| Crystal | Symmetry | Theory | Remark | ΔE_mix vs. Cmcm ZrAuZn2 and Cmcm ZrAgZn2 [meV/atom] |
|---|---|---|---|---|
| Zn4AuAgZr2 | #38 | DFT (LDA) | doubtful: it includes the strain energy of another functional's geometry | 0.628 |